Simulation summary

Formula, Symmetry, System, Functional, Remark, Result
Cs2SeF2Cl4, I4/mmm, "neutral interstitial chlorine, 36-atom simulation cell, with respect to the elemental phases", DFT (LDA), doubtful: it includes the strain energy of another functional's geometry, ΔEf 0.11 eV
Mn4UP2 (100) surface, P42/mnm, 3.5 Å thick film, DFT (LDA), doubtful, mean density of states in a window of roughly ±0.2 eV centred on EF 1.515 states/eV per atom; spin polarization near EF -22.44 %; highest spin magnetic moment among all atomic sites 2.381 Bohr magnetons
RhSr6Sb2, -, "(10-10) film, ~8 Å thick, indexed on the ordered crystal's axes, outermost Sr replaced by Ba", HISS+SOC, -, work function Φ 2.16 eV
InZnLaMg, F-43m, "gallium-for-zinc substitution, site fraction 1/8", DFT (r2SCAN), "doubtful: the k-mesh, or the interpolation on it, may be too coarse", volume change per atom 0.516 %
Au2GeBi2, P-1, "(100) surface, 7.9 Å film", DFT (LDA), doubtful: it includes the strain energy of another functional's geometry, specific surface energy 0.71 J/m²
Hf2GeSb, P63/mmc, -, HISS, -, mean density of states in a window of roughly ±0.4 eV centred on EF 0.359 states/eV per atom
LiO2, P21/c, -, hybrid DFT (HSE06), -, calculated widest gap in the density of states around EF 2.077 eV; calculated gap between the highest occupied and lowest unoccupied levels 2.077 eV
InCu2SeS2 (010) surface, Cc, 5.8 Å thick film, hybrid DFT (HSE06), doubtful: it includes the strain energy of another functional's geometry, specific surface energy 0.52 J/m²
full-Heusler GaCo2Fe, -, "germanium-for-gallium substitution, site fraction 1/8", DFT-PBEsol, -, mean density of states in a window of roughly ±0.4 eV centred on EF 0.534 states/eV per atom; spin polarization near EF -20.93 %; total magnetization of the cell 40.71 Bohr magnetons; highest spin magnetic moment among all atomic sites 2.782 Bohr magnetons
In3PAs2, P3m1, "neutral indium vacancy (site 3 of 6), 48-atom supercell", DFT (r2SCAN), -, average nearest-neighbor outward relaxation at the defect site -0.258 Å; maximum host-atom displacement 0.310 Å
Rh2ZnGe, P4/mmm, "(110) surface, 8.5 Å film", hybrid DFT (HSE06), doubtful, mean density of states in a window of roughly ±0.2 eV centred on EF 0.311 states/eV per atom
Al5Ag3, Cm, -, DFT (LDA), -, mean density of states in a window of roughly ±0.2 eV centred on EF 0.264 states/eV per atom